First-principles data

- Ni2PtCo in P4/mmm: r2SCAN total magnetic moment per atom 1.02 Bohr magnetons per atom
- L12-ordered Pt3Ni, +4.5% shear strain between [110] and [001]: HSE06 (remark: doubtful) total magnetic moment per atom 0.49 Bohr magnetons per atom
- W2MnRu in Fm-3m: r²SCAN+SOC total magnetic moment per atom 0.57 Bohr magnetons per atom
- MgFeO4 in Pnc2, on the lattice of MgRuO4: HSE06 (remark: doubtful: it relaxed to a cell whose proportions differ from the given one's by over 8%) total magnetic moment per atom 0.33 Bohr magnetons per atom
- orthorhombic MnTe in Cmc2_1, +1.2% biaxial strain in the (100) plane: DD-RSH-CAM total magnetic moment per atom 0.00 Bohr magnetons per atom
- cubic Cr2Ni in Fd-3m, on the lattice of Cr2Ir: PBEsol total magnetic moment per atom 0.00 Bohr magnetons per atom
- TaVIr2O8 in Immm, +1% biaxial strain in the (001) plane, other dimensions held: HISS total magnetic moment per atom 0.00 Bohr magnetons per atom
- trigonal LuMn2Sb2 in P-3m1: r2SCAN total magnetic moment per atom 0.00 Bohr magnetons per atom
- infinite-layer CaFeO2 in P4/mmm: r²SCAN+SOC total magnetic moment per atom 0.88 Bohr magnetons per atom
- tetragonal VPd2Pt in P4/mmm: HSE06 total magnetic moment per atom 0.37 Bohr magnetons per atom
- TiIrCoIn in F-43m, on the lattice of ScIrCoIn: PBEsol total magnetic moment per atom 0.26 Bohr magnetons per atom
- cubic Ti2CoIn in F-43m: HSEsol (remark: doubtful) total magnetic moment per atom 0.51 Bohr magnetons per atom